Simulation summary

ZrSrBaS4 in #11 was studied in LDA (remark: doubtful: it includes the strain energy of another functional's geometry), where its formation energy equals -1.92 eV per atom.